formula	case	theory	remark	initial-state In 1s binding energy relative to the average for indium in the defect-free film [eV]	initial-state indium 1s core-electron binding energy minus that of the same atom without the defect [eV]
amorphous indium gallium zinc oxide with an atomic ratio of In:Ga:Zn = 4:1:1	In atom (bonded to 5 O and 1 H; to 5 O without the defect; 2.02 Å from the defect) at interstitial H (charge -1; as H on metal; nearest metals In at 1.9 Å, In at 2.0 Å, In at 2.7 Å, In at 2.9 Å and In at 3.5 Å)	r2SCAN meta-GGA	not checked against measurements; a learned potential made the glass; usually not the lowest form at this charge; without the cell's charged background, about 0.2 eV higher per unit of positive charge; with the core hole its sign may differ	0.07	0.17
amorphous In-Ga oxide (In:Ga = 3:1)	In atom (bonded to 5 O and 1 H; to 7 O without the defect; 2.28 Å from the defect) at an O vacancy holding one H (charge +1; as H on metal; the missing O was bonded to 4 In; nearest metals In at 1.9 Å, In at 2.3 Å, In at 2.6 Å, In at 2.8 Å and In at 3.3 Å)	r2SCAN meta-GGA	not checked against measurements; a learned potential made the glass; without the cell's charged background, about 0.2 eV higher per unit of positive charge; with the core hole its sign may differ	0.18	0.00
amorphous InGaZnO₄	In atom (bonded to 5 O; 2.74 Å from the defect) at an O vacancy holding one H (charge -1; as H on metal; the missing O was bonded to 1 Ga and 3 Zn; nearest metals Zn at 1.6 Å, Zn at 1.8 Å, Ga at 1.9 Å, Zn at 2.0 Å and In at 3.4 Å)	r2SCAN meta-GGA	not checked against measurements; a learned potential made the glass; metals trap two of the electrons, and in HSE06 such forms are almost never as stable as charge +1; without the cell's charged background, about 0.2 eV higher per unit of positive charge; with the core hole its sign may differ	0.36	0.05
non-crystalline In-Zn oxide of metal composition In:Zn = 2:1	In atom (bonded to 6 O; 3.57 Å from the defect) at interstitial H (charge -1; as H on metal; nearest metals In at 1.9 Å, In at 2.0 Å, Zn at 2.5 Å, Zn at 2.8 Å and In at 3.0 Å)	r2SCAN meta-GGA	not checked against measurements; a learned potential made the glass; usually not the lowest form at this charge; without the cell's charged background, about 0.2 eV higher per unit of positive charge; with the core hole its sign may differ	-0.32	-0.04
amorphous indium gallium zinc oxide with an atomic ratio of In:Ga:Zn = 2:3:1	In atom (bonded to 6 O; 3.93 Å from the defect) at an O vacancy holding one H (charge +1; as H on metal; the missing O was bonded to 2 In, 1 Ga and 1 Zn; nearest metals Ga at 2.1 Å, In at 2.2 Å, Zn at 2.3 Å, In at 2.9 Å and Ga at 3.5 Å)	r2SCAN meta-GGA	not checked against measurements; a learned potential made the glass; without the cell's charged background, about 0.2 eV higher per unit of positive charge; with the core hole its sign may differ	0.15	0.07
amorphous In-Ga-Zn oxide (In:Ga:Zn = 1:4:1)	In atom (bonded to 5 O; 2.97 Å from the defect) at interstitial H (charge -1; as a hydroxyl; nearest metals Ga at 2.4 Å, Ga at 2.7 Å, In at 2.8 Å, In at 3.0 Å and Ga at 3.1 Å)	r2SCAN meta-GGA	not checked against measurements; a learned potential made the glass; metals trap two of the electrons, and in HSE06 such forms are almost never as stable as charge +1; without the cell's charged background, about 0.2 eV higher per unit of positive charge; with the core hole its sign may differ	-0.41	-0.05
amorphous In-Ga oxide (In:Ga = 1:1)	In atom (bonded to 6 O and 1 H; to 5 O without the defect; 2.15 Å from the defect) at interstitial H (charge -1; as H on metal; nearest metals In at 1.8 Å, In at 2.1 Å, Ga at 2.7 Å, In at 3.2 Å and Ga at 3.4 Å)	r2SCAN meta-GGA	not checked against measurements; a learned potential made the glass; usually not the lowest form at this charge; includes a lasting rearrangement of the glass; without the cell's charged background, about 0.2 eV higher per unit of positive charge; with the core hole its sign may differ	0.11	-0.09
amorphous In-Ga-Zn oxide (In:Ga:Zn = 3:1:1)	In atom (bonded to 6 O; 3.62 Å from the defect) at an O vacancy with one H 2.8 Å away (charge -1; as H on metal; the missing O was bonded to 3 In and 1 Ga; the metals nearest to the vacant site are Ga at 1.4 Å, In at 2.0 Å, In at 2.5 Å, In at 3.6 Å and Ga at 3.9 Å)	r2SCAN meta-GGA	not checked against measurements; a learned potential made the glass; metals trap two of the electrons, and in HSE06 such forms are almost never as stable as charge +1; without the cell's charged background, about 0.2 eV higher per unit of positive charge; with the core hole its sign may differ	-0.02	0.24
amorphous In₂O₃	In atom (bonded to 4 O; to 5 O without the defect; 2.31 Å from the defect) at an O vacancy with one H 2.6 Å away (charge -1; as H on metal; the missing O was bonded to 4 In; the metals nearest to the vacant site are In at 1.8 Å, In at 2.1 Å, In at 2.3 Å, In at 3.0 Å and In at 3.9 Å)	r2SCAN meta-GGA	not checked against measurements; a learned potential made the glass; it may ionize in a larger cell; metals trap two of the electrons, and in HSE06 such forms are almost never as stable as charge +1; without the cell's charged background, about 0.2 eV higher per unit of positive charge; with the core hole its sign may differ	0.24	0.37